Relaxed structures from a DFT study of a Ga vacancy near the interface of Al2O3 on Ga-terminated GaAs(001)

They can include metastable forms and reference structures, such as a clean host or a free molecule. Learned potentials proposed many of the starting structures, and made any amorphous part.

A periodic cell (Al56As48Ga55H2O95, charge +1), relaxed in r2SCAN:
256
Lattice="11.3358 0 0 0 11.3358 0 -0.0466 0.1965 31.2178" pbc="T T T"
Ga 8.681 8.699 0.175
Ga 2.586 8.817 0.245
Ga 8.179 2.74 0.269
O 1.76 4.092 0.263
Ga 5.81 5.499 0.337
Ga 0.147 11.254 0.326
Ga 5.285 0.468 0.5
Ga 2.885 2.904 0.994
As 9.835 4.285 1.396
As 1.28 7.144 1.484
As 7.084 7.262 1.495
As 4.124 10.048 1.713
As 9.917 10.056 1.752
As 1.362 1.329 1.925
As 6.988 1.452 1.884
As 4.392 4.437 1.971
Ga 8.484 5.737 2.924
Ga 11.248 2.963 3
Ga 2.719 5.84 3.048
Ga 5.635 8.602 3.014
Ga 11.323 8.53 3.059
Ga 8.477 0.043 3.207
Ga 5.731 2.962 3.339
Ga 2.814 11.343 3.304
As 9.879 1.557 4.52
As 1.359 4.343 4.463
As 9.88 7.12 4.454
As 4.194 7.219 4.475
As 7.032 9.956 4.545
As 4.237 1.502 4.622
As 7.166 4.428 4.579
As 1.356 9.916 4.592
Ga 11.3 0.095 5.917
Ga 2.776 2.942 5.945
Ga 11.301 5.747 5.911
Ga 5.624 5.795 5.903
Ga 8.483 8.534 5.917
Ga 5.665 0.078 5.992
Ga 8.513 2.954 5.981
Ga 2.82 8.571 5.983
As 4.229 4.355 7.34
As 9.903 9.991 7.33
As 1.381 1.493 7.363
As 7.085 1.529 7.379
As 9.921 4.348 7.392
As 1.389 7.147 7.367
As 7.045 7.167 7.364
As 4.233 10 7.387
Ga 8.518 0.09 8.745
Ga 2.818 0.083 8.782
Ga 5.642 2.941 8.782
Ga 11.314 2.908 8.786
Ga 2.814 5.745 8.771
Ga 8.466 5.75 8.775
Ga -0.003 8.598 8.777
Ga 5.653 8.593 8.789
As 4.242 1.488 10.197
As 9.91 1.48 10.214
As 1.407 4.317 10.174
As 7.06 4.356 10.233
As 4.216 7.186 10.199
As 9.889 7.177 10.178
As 1.429 10.003 10.242
As 7.107 10.021 10.157
Ga 0.021 0.101 11.648
Ga 5.739 0.103 11.576
Ga 2.807 2.9 11.583
Ga 8.466 2.882 11.616
Ga -0.013 5.751 11.551
Ga 5.609 5.789 11.627
Ga 8.525 8.645 11.585
Ga 2.815 8.546 11.685
As 9.921 4.323 12.949
As 4.178 4.339 12.969
As 7.073 7.277 13.025
As 4.368 10.008 13.045
As 1.452 1.504 13.076
As 7.045 1.497 13.086
As 1.354 7.105 13.054
As 9.953 9.986 13.053
Ga 8.447 5.677 14.33
Ga 0.005 2.991 14.443
Ga 5.576 2.995 14.414
Ga 8.524 11.388 14.429
Ga 2.976 0.134 14.474
Ga 2.807 5.697 14.452
Ga -0.02 8.533 14.502
As 5.618 8.539 14.647
H 3.714 6.686 15.276
As 6.88 4.527 15.733
As 9.937 1.502 15.805
As 9.825 7.027 15.843
As 1.657 9.883 15.774
As 4.157 1.672 15.971
As 1.4 4.334 15.974
As 7.182 10.017 15.998
Ga 8.229 2.922 16.842
Ga 0.283 0.163 16.964
Ga 5.075 6.122 17.132
Ga 5.822 0.412 17.191
Ga 0.16 5.975 17.33
Ga 8.17 7.999 17.344
Ga 2.412 2.716 17.598
O 7.042 1.746 17.843
O 6.563 7.322 17.911
O 0.854 7.709 17.946
Ga 2.465 8.771 17.874
O 1.315 1.226 18.19
O 8.729 3.67 18.436
O 11.186 10.401 18.425
O 4.19 8.419 18.508
O 4.795 11.257 18.671
Al 11.016 8.706 18.836
O 11.259 5.084 18.929
O 9.37 7.999 18.877
O 2.902 3.872 18.98
O 2.323 10.041 19.314
Al 7.562 2.424 19.454
Al 5.802 7.633 19.54
Al 1.084 11.326 19.596
Al 10.028 3.873 19.674
Al 4.097 9.772 19.748
O 6.356 3.774 19.996
Al 5.212 0.809 20.105
Al 4.365 4.015 20.127
Al 1.367 4.764 20.143
O 4.873 6.012 20.125
O 6.923 0.772 20.296
O 9.125 2.322 20.322
O 0.354 3.167 20.347
O 1.864 6.613 20.289
O 6.078 9.343 20.311
O 7.292 6.892 20.385
Al 8.832 7.672 20.599
O 11.285 8.606 20.6
O 4.347 2.226 20.733
O 9.027 4.921 20.84
Al 7.212 5.173 20.773
O 10.871 11.283 20.768
O 1.839 0.892 21.033
Al 3.46 6.672 21.019
O 3.943 8.402 21.074
O 8.706 9.355 21.12
Al 7.318 10.508 21.174
O 4.295 11.008 21.17
O 3.047 4.65 21.281
Al 9.726 1.139 21.364
Al 0.548 7.08 21.416
O 0.285 5.295 21.649
Al 10.368 9.809 21.607
Al 0.894 2.228 21.696
Al 3.384 1.154 21.833
O 9.853 7.127 22.054
O 8.556 0.235 22.216
Al 5 9.269 22.264
Al 9.966 5.258 22.395
O 6.718 5.177 22.487
O 10.758 1.852 22.627
O 2.151 2.751 22.848
O 6.453 10.315 22.806
O 3.532 6.568 22.892
Al 2.948 4.482 23.05
O 1.027 7.676 23.024
O 6.032 7.863 23.016
O 6.653 2.098 23.251
O 9.001 3.848 23.298
Al 5.372 6.178 23.323
O 10.737 9.693 23.33
O 3.977 0.824 23.463
Al 7.211 3.783 23.497
O 4.602 4.38 23.616
O 3.683 9.392 23.567
Al 7.649 0.34 23.75
Al 10.622 7.609 23.842
Al 2.615 7.906 23.812
Al 9.829 2.463 24.012
O 10.619 5.813 24.026
Al 7.138 8.84 24.083
O 1.479 0.683 24.292
Al 5.324 1.601 24.279
Al 0.366 10.664 24.483
Al 3.06 10.883 24.469
Al 1.526 2.571 24.637
O 2.004 4.453 24.579
O 8.235 10.179 24.552
O 8.761 7.802 24.678
O 8.749 1.387 24.832
O 11.144 3.085 24.971
O 1.748 9.673 25.021
O 6.804 4.208 25.145
O 5.286 6.284 25.073
O 6.413 0.484 25.204
Al 4.994 4.448 25.406
Al 10.869 4.807 25.411
O 4.664 2.639 25.51
O 2.313 7.176 25.484
Al 9.462 9.382 25.514
O 11.002 8.161 25.58
O 6.098 8.949 25.608
O 10.593 10.773 25.833
O 3.977 11.382 25.941
Al 2.238 5.458 26.048
O 9.382 5.129 26.332
Al 5.844 7.329 26.34
Al 1.316 8.455 26.252
Al 7.79 1.144 26.422
O 2.023 2.302 26.389
Al 5.646 10.515 26.378
Al 8.955 7.088 26.514
Al 3.699 1.721 26.612
Al 7.596 4.564 26.707
O 3.754 4.855 26.651
O 0.614 5.237 26.757
O 7.328 6.497 26.81
O 7.925 2.779 27.033
O 8.857 8.9 27.102
O 4.61 7.225 27.587
Al 10.54 11.086 27.563
O 6.687 11.482 27.608
O 9.077 0.684 27.804
Al 0.863 2.294 27.795
O 6.05 4.518 27.799
O 2.086 9.008 27.764
O 4.828 9.829 27.852
O 0.704 0.548 28.029
O 10.676 3.157 27.998
O 9.937 6.91 28.007
Al 10.399 5.169 28.115
O 4.353 1.667 28.223
Al 4.509 5.531 28.269
Al 9.013 2.649 28.43
Al 3.745 8.526 28.398
O 11.008 9.689 28.507
O 8.629 4.506 28.751
Al 9.652 8.543 28.775
Al 4.826 11.3 28.786
Al 1.425 10.344 28.928
O 1.866 2.834 29.136
O 3.018 5.393 29.102
Al 7.696 11.449 29.223
Al 6.952 4.846 29.294
O 3.023 11.286 29.305
Al 3.144 1.714 29.548
O 0.099 5.338 29.597
O 5.68 6.018 29.738
O 8.433 9.837 29.72
Al 1.717 4.576 29.805
O 8.288 1.843 29.88
O 3.527 8.479 30.079
O 6.016 11.442 30.088
H 10.791 0.961 30.411
O 9.796 7.724 30.481
O 1.176 10.13 30.713
O 6.918 4.221 30.934
O 3.96 1.969 31.064
Ga 10.867 6.26 31.152

A periodic cell (Al56As48Ga55H2O95, net moment 1 μB), relaxed in r2SCAN:
256
Lattice="11.3358 0 0 0 11.3358 0 -0.0466 0.1965 31.2178" pbc="T T T"
Ga 8.668 8.697 0.169
Ga 2.578 8.817 0.242
Ga 8.166 2.741 0.269
O 1.744 4.089 0.253
Ga 5.796 5.497 0.331
Ga 0.134 11.249 0.321
Ga 5.271 0.468 0.5
Ga 2.867 2.903 0.993
As 9.821 4.286 1.387
As 1.267 7.145 1.479
As 7.069 7.258 1.489
As 4.108 10.048 1.71
As 9.9 10.052 1.747
As 1.342 1.327 1.918
As 6.972 1.453 1.882
As 4.376 4.436 1.965
Ga 8.466 5.73 2.923
Ga 11.224 2.955 2.998
Ga 2.7 5.836 3.049
Ga 5.614 8.595 3.01
Ga 11.302 8.524 3.06
Ga 8.453 0.033 3.207
Ga 5.707 2.957 3.341
Ga 2.788 11.338 3.303
As 9.853 1.55 4.514
As 1.333 4.336 4.454
As 9.857 7.112 4.45
As 4.171 7.217 4.472
As 7.004 9.943 4.537
As 4.21 1.494 4.618
As 7.144 4.422 4.576
As 1.33 9.912 4.59
Ga 11.264 0.083 5.921
Ga 2.743 2.933 5.943
Ga 11.276 5.733 5.913
Ga 5.602 5.792 5.906
Ga 8.45 8.519 5.919
Ga 5.629 0.061 5.993
Ga 8.482 2.937 5.985
Ga 2.79 8.563 5.988
As 4.199 4.349 7.322
As 9.857 9.981 7.323
As 1.343 1.486 7.358
As 7.053 1.501 7.369
As 9.89 4.335 7.387
As 1.357 7.136 7.362
As 7.018 7.158 7.373
As 4.197 9.989 7.392
Ga 2.764 0.066 8.794
Ga 8.466 0.059 8.767
Ga 5.601 2.917 8.76
Ga 11.272 2.893 8.797
Ga 2.802 5.747 8.77
Ga 8.437 5.727 8.793
Ga 5.622 8.588 8.812
Ga 11.277 8.579 8.771
As 4.197 1.486 10.178
As 9.864 1.46 10.216
As 1.38 4.318 10.152
As 7.014 4.308 10.208
As 4.196 7.166 10.205
As 9.842 7.175 10.185
As 1.354 9.981 10.225
As 7.061 10.008 10.194
Ga 11.312 5.762 11.541
Ga 8.396 2.844 11.629
Ga 2.757 2.888 11.571
Ga 5.675 5.817 11.638
Ga 5.614 11.386 11.616
Ga 8.399 8.544 11.66
Ga 2.824 8.596 11.677
Ga 11.279 11.391 11.668
As 4.158 4.34 12.925
As 9.906 4.299 12.899
As 1.397 1.489 13.049
As 1.352 7.122 13.04
As 6.997 1.443 13.114
As 6.894 7.313 13.126
As 4.32 9.947 13.062
As 9.855 9.959 13.071
Ga 8.507 5.819 14.181
Ga 2.968 0.112 14.437
Ga 5.466 2.937 14.385
Ga 11.232 2.917 14.426
Ga 2.662 5.546 14.404
Ga -0.02 8.573 14.488
Ga 8.37 11.247 14.555
As 7.006 4.464 15.539
As 9.835 1.461 15.789
As 9.825 7.086 15.827
As 1.593 9.975 15.772
As 4.16 1.623 15.993
As 1.252 4.244 15.957
As 6.967 9.904 16.043
As 3.655 6.858 16.195
Ga 5.96 6.418 16.491
Ga 8.245 2.922 16.894
Ga 0.231 0.213 16.97
Ga 5.894 0.378 17.237
H 3.48 5.784 17.265
Ga 0.129 6.008 17.316
Ga 8.302 8.303 17.34
Ga 2.426 2.707 17.565
Ga 2.595 8.677 17.729
O 7.002 1.834 17.887
O 6.761 7.276 17.901
O 0.884 7.705 17.927
O 1.311 1.248 18.188
O 11.196 10.429 18.437
O 8.724 3.735 18.452
O 4.336 8.439 18.592
O 4.801 11.275 18.699
Al 11.11 8.729 18.842
O 2.95 3.894 18.927
O 11.269 5.111 18.927
O 9.448 8.043 18.892
O 2.349 10.006 19.234
Al 7.557 2.458 19.488
Al 5.816 7.641 19.472
Al 1.132 11.313 19.556
Al 10.044 3.904 19.671
Al 4.083 9.786 19.762
O 6.367 3.807 20.023
Al 5.223 0.821 20.12
Al 4.381 4.03 20.112
Al 1.379 4.788 20.134
O 4.886 6.04 20.095
O 6.936 0.792 20.319
O 9.145 2.341 20.308
O 0.375 3.192 20.336
O 1.884 6.622 20.28
O 7.314 6.924 20.367
O 6.091 9.341 20.395
Al 8.857 7.704 20.582
O 0.015 8.64 20.614
O 4.365 2.246 20.74
O 9.042 4.94 20.849
Al 7.231 5.212 20.772
O 10.901 11.307 20.777
O 1.868 0.895 21.007
Al 3.484 6.71 20.996
O 3.884 8.446 21.123
O 8.739 9.382 21.127
Al 7.34 10.523 21.19
O 4.303 11.027 21.192
O 3.06 4.653 21.257
Al 9.743 1.153 21.352
Al 0.579 7.1 21.413
Al 10.407 9.827 21.6
Al 0.911 2.226 21.665
O 0.307 5.315 21.65
Al 3.395 1.181 21.84
O 9.882 7.154 22.042
O 8.576 0.264 22.225
Al 5.028 9.292 22.238
Al 9.987 5.284 22.389
O 6.74 5.211 22.489
O 10.775 1.88 22.612
O 2.172 2.752 22.824
O 6.479 10.34 22.831
O 3.556 6.563 22.878
Al 2.973 4.493 23.025
O 1.056 7.69 23.026
O 6.048 7.883 23.022
O 6.672 2.122 23.253
O 9.016 3.872 23.301
Al 5.391 6.2 23.317
O 10.755 9.703 23.333
O 3.991 0.85 23.473
Al 7.226 3.809 23.492
O 4.625 4.383 23.608
O 3.72 9.408 23.588
Al 7.665 0.359 23.753
Al 10.648 7.636 23.831
Al 2.656 7.916 23.788
Al 9.843 2.479 23.998
O 10.632 5.839 24.023
Al 7.145 8.872 24.081
O 1.491 0.701 24.28
Al 5.342 1.627 24.278
Al 0.382 10.681 24.482
Al 3.082 10.896 24.468
Al 1.54 2.584 24.616
O 2.027 4.46 24.556
O 8.25 10.203 24.567
O 8.776 7.822 24.678
O 8.766 1.409 24.833
O 11.159 3.102 24.959
O 1.765 9.703 25.027
O 6.816 4.229 25.142
O 5.291 6.299 25.068
O 6.426 0.507 25.208
Al 5.004 4.464 25.399
Al 10.873 4.821 25.4
O 4.683 2.657 25.518
O 2.335 7.191 25.467
Al 9.481 9.396 25.51
O 11.021 8.179 25.576
O 6.112 8.967 25.613
O 10.607 10.79 25.831
O 3.99 11.399 25.947
Al 2.247 5.471 26.021
Al 1.338 8.468 26.235
O 9.39 5.139 26.328
Al 5.851 7.345 26.334
Al 7.8 1.158 26.418
O 2.032 2.316 26.375
Al 5.654 10.532 26.377
Al 8.962 7.105 26.503
Al 3.708 1.738 26.608
O 3.759 4.871 26.643
Al 7.604 4.578 26.704
O 0.627 5.249 26.738
O 7.336 6.513 26.805
O 7.927 2.792 27.033
O 8.871 8.916 27.098
O 4.616 7.238 27.582
Al 10.546 11.098 27.561
O 6.692 11.497 27.61
O 9.084 0.698 27.8
Al 0.868 2.306 27.777
O 6.054 4.532 27.791
O 2.092 9.016 27.759
O 4.835 9.84 27.852
O 0.71 0.561 28.022
O 10.679 3.169 27.988
O 9.944 6.922 27.997
Al 10.402 5.18 28.104
O 4.354 1.682 28.224
Al 4.512 5.542 28.262
Al 9.017 2.659 28.428
Al 3.75 8.538 28.395
O 11.011 9.703 28.509
O 8.632 4.519 28.748
Al 9.657 8.553 28.77
Al 4.827 11.314 28.782
Al 1.427 10.352 28.923
O 1.866 2.844 29.123
O 3.029 5.394 29.107
Al 7.694 11.459 29.222
Al 6.952 4.856 29.29
O 3.024 11.294 29.297
Al 3.139 1.722 29.543
O 0.102 5.348 29.585
O 5.683 6.029 29.732
O 8.429 9.844 29.714
Al 1.718 4.583 29.797
O 8.287 1.851 29.875
O 3.522 8.483 30.073
O 6.013 11.45 30.087
H 10.778 0.949 30.399
O 9.788 7.726 30.472
O 1.176 10.135 30.706
O 6.904 4.217 30.923
O 3.947 1.971 31.063
Ga 10.861 6.26 31.147

A periodic cell (Al56As48Ga55H2O95, charge -2, net moment 1 μB), relaxed in r2SCAN:
256
Lattice="11.3358 0 0 0 11.3358 0 -0.0466 0.1965 31.2178" pbc="T T T"
Ga 8.666 8.703 0.164
Ga 2.575 8.828 0.239
Ga 8.165 2.752 0.271
O 1.717 4.073 0.251
Ga 5.8 5.508 0.329
Ga 0.133 11.259 0.319
Ga 5.269 0.478 0.5
Ga 2.86 2.908 0.996
As 9.819 4.298 1.383
As 1.264 7.157 1.473
As 7.069 7.269 1.487
As 4.104 10.061 1.707
As 9.895 10.062 1.739
As 1.338 1.333 1.921
As 6.967 1.465 1.88
As 4.37 4.448 1.955
Ga 8.466 5.742 2.93
Ga 11.222 2.968 3.003
Ga 5.613 8.61 3.012
Ga 2.699 5.851 3.051
Ga 11.299 8.537 3.061
Ga 8.45 0.045 3.208
Ga 5.7 2.971 3.342
Ga 2.786 11.349 3.31
As 9.856 7.126 4.449
As 9.846 1.564 4.508
As 1.332 4.353 4.45
As 4.17 7.234 4.464
As 7.002 9.958 4.536
As 4.204 1.511 4.619
As 7.138 4.436 4.572
As 1.325 9.924 4.589
Ga 11.257 0.1 5.928
Ga 5.599 5.811 5.912
Ga 11.279 5.753 5.922
Ga 8.447 8.534 5.928
Ga 5.624 0.076 6.002
Ga 8.476 2.95 5.99
Ga 2.742 2.954 5.956
Ga 2.792 8.58 5.993
As 4.195 4.38 7.323
As 9.853 9.996 7.323
As 1.339 1.502 7.353
As 7.043 1.52 7.369
As 9.888 4.351 7.378
As 1.366 7.156 7.361
As 7.014 7.173 7.372
As 4.194 10.004 7.393
Ga 2.76 0.089 8.802
Ga 8.443 0.062 8.777
Ga 5.598 2.948 8.77
Ga 11.271 2.915 8.8
Ga 8.44 5.742 8.798
Ga 2.809 5.782 8.8
Ga 5.615 8.598 8.829
Ga 11.293 8.607 8.779
As 4.191 1.519 10.162
As 9.851 1.476 10.194
As 1.375 4.343 10.151
As 7.012 4.337 10.212
As 4.195 7.198 10.239
As 9.859 7.192 10.162
As 1.372 9.995 10.232
As 7.04 10.021 10.204
Ga 11.28 0.088 11.644
Ga 2.755 2.916 11.576
Ga 8.401 2.862 11.624
Ga 11.311 5.784 11.555
Ga 8.386 8.513 11.637
Ga 5.529 11.375 11.62
Ga 5.688 5.847 11.68
Ga 2.858 8.669 11.75
As 9.905 4.309 12.903
As 4.153 4.355 12.931
As 1.365 1.53 13.039
As 1.36 7.134 13.04
As 9.862 9.955 13.014
As 6.956 1.459 13.065
As 6.923 7.344 13.153
As 4.403 9.931 13.164
Ga 8.442 5.774 14.149
Ga 2.899 11.414 14.323
Ga 5.483 2.966 14.402
Ga 11.273 2.988 14.427
Ga 8.445 11.354 14.422
Ga 2.812 5.704 14.481
Ga -0.008 8.604 14.472
As 4.264 7.291 15.524
As 6.988 4.462 15.58
As 9.853 1.509 15.795
As 9.828 7.043 15.752
As 1.61 9.944 15.77
As 4.069 1.616 15.931
As 1.343 4.321 15.953
As 7.38 10.167 16.312
Ga 0.207 0.157 16.925
Ga 8.136 2.865 16.89
Ga 5.624 5.96 16.976
Ga 5.705 0.381 17.219
Ga 0.112 6.012 17.275
Ga 2.871 8.115 17.267
Ga 8.371 8.053 17.389
Ga 2.349 2.692 17.548
O 6.857 1.803 17.915
O 6.697 7.345 17.89
O 1.062 7.601 17.875
H 5.017 5.025 18.102
O 1.245 1.25 18.163
O 11.054 10.475 18.404
O 8.584 3.68 18.468
O 4.627 11.106 18.637
O 4.174 8.33 18.668
O 9.672 8.024 18.814
Al 0.15 8.81 18.842
O 11.158 5.085 18.88
O 2.76 3.774 19.07
O 1.935 9.923 19.429
Al 7.435 2.437 19.515
Al 5.936 7.743 19.518
Al 0.967 11.402 19.559
Al 9.892 3.894 19.678
Al 3.619 9.596 19.79
Al 1.245 4.723 20.004
Al 5.171 0.526 20.072
Al 4.344 3.728 20.09
O 6.253 3.772 20.103
O 6.871 0.667 20.309
O 9.022 2.311 20.339
O 0.236 3.15 20.309
O 1.939 6.455 20.314
O 7.516 6.997 20.282
O 5.215 6.281 20.37
Al 9.067 7.713 20.494
O 6.095 9.3 20.509
O 4.346 2.012 20.649
O 0.008 8.541 20.637
Al 7.016 5.36 20.749
O 10.851 11.309 20.783
O 8.952 4.921 20.864
O 1.791 0.948 21.006
Al 3.581 6.587 21.009
O 8.793 9.37 21.1
O 3.712 8.385 21.202
Al 7.368 10.468 21.223
O 4.151 10.861 21.178
O 3.417 4.642 21.299
Al 9.694 1.152 21.363
Al 0.632 7.02 21.431
O 0.283 5.246 21.627
Al 10.447 9.798 21.585
Al 0.863 2.285 21.672
Al 3.348 1.064 21.79
O 9.917 7.128 22.068
O 8.546 0.249 22.244
Al 4.987 9.271 22.177
Al 9.934 5.267 22.363
O 6.75 5.259 22.526
O 10.74 1.876 22.623
O 2.134 2.825 22.801
O 3.56 6.493 22.938
O 6.45 10.337 22.852
Al 3.06 4.493 23.034
O 1.073 7.651 23.039
O 6.002 7.891 23.044
O 6.668 2.131 23.255
O 9 3.872 23.326
Al 5.404 6.198 23.341
O 10.773 9.707 23.326
O 3.977 0.855 23.439
Al 7.207 3.83 23.483
O 3.71 9.403 23.609
O 4.681 4.33 23.681
Al 7.636 0.366 23.756
Al 10.653 7.604 23.812
Al 2.684 7.886 23.759
Al 9.825 2.484 24.01
O 10.635 5.812 24.016
Al 7.098 8.899 24.067
O 1.492 0.725 24.253
Al 5.319 1.657 24.256
Al 0.378 10.708 24.469
Al 3.075 10.894 24.462
Al 1.544 2.612 24.594
O 2.066 4.463 24.563
O 8.228 10.206 24.57
O 8.776 7.82 24.681
O 8.751 1.409 24.847
O 11.16 3.099 24.963
O 5.309 6.29 25.1
O 1.746 9.749 25.058
O 6.402 0.521 25.205
O 6.844 4.225 25.161
Al 10.882 4.818 25.395
Al 5.036 4.456 25.453
O 2.348 7.207 25.469
Al 9.477 9.395 25.48
O 4.7 2.645 25.555
O 11.022 8.169 25.567
O 6.105 8.974 25.629
O 10.594 10.798 25.815
O 3.975 11.4 25.942
Al 2.262 5.483 26.012
Al 1.339 8.479 26.218
O 9.408 5.141 26.338
Al 5.866 7.351 26.349
Al 7.782 1.17 26.414
O 2.029 2.317 26.366
Al 5.64 10.544 26.368
Al 8.978 7.12 26.489
Al 3.697 1.731 26.61
Al 7.627 4.587 26.71
O 3.758 4.878 26.672
O 0.64 5.249 26.735
O 7.357 6.525 26.827
O 7.926 2.795 27.051
O 8.886 8.933 27.09
Al 10.534 11.095 27.544
O 4.622 7.248 27.595
O 6.68 11.507 27.609
O 9.075 0.697 27.805
Al 0.865 2.308 27.761
O 6.057 4.545 27.788
O 2.084 9.017 27.759
O 4.826 9.853 27.851
O 0.699 0.564 28.009
O 10.679 3.172 27.989
O 9.956 6.933 27.99
Al 10.412 5.191 28.092
O 4.347 1.686 28.226
Al 4.515 5.554 28.273
Al 9.022 2.661 28.433
Al 3.744 8.55 28.391
O 11.007 9.713 28.51
O 8.638 4.528 28.749
Al 9.657 8.56 28.76
Al 4.828 11.324 28.78
Al 1.418 10.359 28.915
O 1.861 2.847 29.112
O 3.056 5.385 29.156
Al 7.696 11.466 29.215
Al 6.96 4.87 29.285
O 3.016 11.3 29.292
Al 3.131 1.727 29.541
O 0.11 5.359 29.576
O 5.701 6.049 29.73
O 8.423 9.849 29.707
Al 1.717 4.58 29.799
O 8.29 1.856 29.88
O 3.521 8.492 30.071
O 6.012 11.459 30.086
H 10.784 0.96 30.394
O 9.785 7.734 30.463
O 1.172 10.144 30.7
O 6.9 4.221 30.914
O 3.941 1.978 31.059
Ga 10.862 6.268 31.14
